Computed values

Crystal & Symmetry & Theory & Bulk modulus B [GPa] \\
\hline
CdScAsS & R3m & PET-MAD-S 1.6 (machine-learned potential) & 57 \\
BaPtGa3 & I4mm & PET-OMAD-S (machine-learned potential) & 67 \\
Ga$_3$AlAs$_2$Sb$_2$ & P3m1 & PBEsol & 59 \\
Mg$_2$IrCuN$_2$ & Pmmm & PBEsol & 130 \\